When TeSe2 (C2) is calculated with r²SCAN+D3(BJ), the lattice constant a is 7.648 Å, the lattice constant b is 4.270 Å and the lattice constant c is 5.331 Å.
We ran DFT-HSE06 on neutral antisite Nb on the Rh sublattice (site 4 of 4) in Rh₉Nb₂Sc (P4/mmm, tetragonal) (48-atom cell, chemical potentials of the pure elements) (remark: doubtful: it includes the strain energy of another functional's geometry) and found that its formation energy is 0.39 eV.
When the (001) surface of LuB12 (Fm-3m) (3.7 Å film) is calculated with DFT-HSE06, the density of states within about 0.2 eV of the Fermi level is 0.221 states/eV per atom.
When substitutional Cl on the S site (site 5 of 7) in W₃TaS₇Se (Pm, monoclinic) (sublattice concentration 1/28) is calculated with PET-OMat-S (machine-learned potential) (remark: doubtful: it includes the strain energy of another functional's geometry), the substitution energy is -0.14 eV.
When the (101̄0) surface plane of GaPt₂Y (P6₃/mmc, hexagonal) (t_film = 11.3 Å) is calculated with DFT-r2SCAN, the mean distance to the nearest neighbour is 2.642 Å, the distance between the film's outermost nuclei is 9.720 Å and the shortest distance between two atoms is 2.530 Å.
When RuCuNi₆Co₄ (I4/mmm, tetragonal) is calculated with DFT-r2SCAN, the net magnetic moment is 1.12 μB/atom.
When K₂TeCl₄I₂ (I4/mmm, tetragonal) is calculated with DFT-HSE06, the median energy of the optical transitions is 5.561 eV.
We ran DFT-HSE06 on Rb₂SiAs₂ (Ibam, orthorhombic) and found that its calculated widest gap near the Fermi level is 1.699 eV and its calculated gap between filled and empty levels is 1.699 eV.
When neutral Cu at an interstitial site in RhCsSe₂ (R3m, rhombohedral) (28 atoms/cell) is calculated with WC (remark: doubtful: the moment doesn't fit the electron count, so bands are partly filled on this k-mesh), the net spin moment of the cell is 0.553 μB and the largest spin moment on one atom is 0.063 μB.
When a two-dimensional (2D) nanosheet of Ti₃ZrTe₈ (R3̄m, rhombohedral) (2L) is calculated with r²SCAN+D3(BJ), the mean distance to the nearest neighbour is 2.787 Å, the height between the outermost atoms is 10.40 Å and the mean spacing of the layers is 6.907 Å.
When VSr₃PO₈ (R3m, rhombohedral) is calculated with LAK (remark: doubtful: it includes the strain energy of another functional's geometry), the energy of mixing from Sr3V2O8 and Sr3P2O8 in the R-3m structure is 11.84 meV/atom.
When MgHf5Ir6 (Immm) is calculated with DFT-HSE06, the density of states within about 0.4 eV of the Fermi level is 0.381 states/eV per atom.
We ran DFT-PBEsol on a neutral missing Y atom (site 2 of 2) in Y₂SrTe₄ (P2/m, monoclinic) (28-atom cell, chemical potentials of the pure elements) (remark: doubtful) and found that its formation energy is 6.19 eV.
We ran MACE-MPA-0 (machine-learned potential) on Zr₈N₂O₃ (C2/m, monoclinic) and found that its shear modulus (Hill average) is 82.24 GPa, its Young's modulus (Hill average) is 214.1 GPa, its Poisson's ratio (Hill average) is 0.302, its longitudinal speed of sound in a polycrystal is 6.505 km/s, its transverse speed of sound in a polycrystal is 3.467 km/s and its elastic Debye temperature is 467.1 K.
We ran GAM on neutral antisite P on the S sublattice in a sheet of ZnYPS (32 atoms/cell) and found that its calculated widest gap near the Fermi level is 1.326 eV and its calculated gap between filled and empty levels is 0.000 eV.
We ran vdW-DF2 on the (001) surface plane of RuTa₂ (I4/mmm, tetragonal) (t_film = 9.7 Å) (remark: doubtful: it includes the strain energy of another functional's geometry) and found that its surface energy is 3.04 J/m2.